Simulation summary

Q: What does ωB97X-D3(BJ) give for the gas-phase formation of SiHCl(NH2)2 and HCl from SiHCl2NH2 and NH3 by protonolysis?
A: The activation entropy at 298 K and 1 bar relative to the separated reactants on the singlet surface is -162.3 J/(mol K) and the ΔZPE‡ (singlet, relative to separated reactants) is 1.3 kJ mol⁻¹.

Q: What does ωB97X-D3(BJ) give for the oxidative addition reaction IrCl3 + HI → IrHCl3I in the gas phase?
A: The Δ‡S at 298 K and 1 bar (triplet path, vs. separated reactants) is -141.1 J/(mol K) and the ΔE_ZPE (triplet TS minus separated reactants) is 1.6 kJ mol⁻¹.

Q: What does ωB97X-D3(BJ) give for the gas-phase abstraction Al(C2H5)3 + Br → Al(C2H4)(C2H5)2 + HBr?
A: The ΔS‡ (298 K, 1 bar, doublet path, vs. separated reactants) is -140.6 J/(mol K) and the zero-point energy correction to the activation enthalpy from separated reactants (doublet pathway) is -12.0 kJ mol⁻¹.